Calculated properties

TiCu4ZnAl2 in P4/mmm, No. 123 | DFT (PBEsol) | elastic tensor component C33 163.5 GPa | elastic tensor component C44 93.39 GPa | Poisson's ratio (Voigt–Reuss–Hill average) 0.318 | polycrystalline longitudinal sound velocity 5.653 km s⁻¹ | polycrystalline shear wave velocity 2.921 km s⁻¹ | Debye characteristic temperature from elastic data 413.9 K
Ca2HgNP in P4/mmm | hybrid DFT (HSE06) | elastic tensor component C33 157.6 GPa | elastic tensor component C44 41.73 GPa | Poisson's ratio (Voigt–Reuss–Hill average) 0.238 | polycrystalline longitudinal sound velocity 4.995 km s⁻¹ | polycrystalline shear wave velocity 2.929 km s⁻¹ | Debye characteristic temperature from elastic data 357.2 K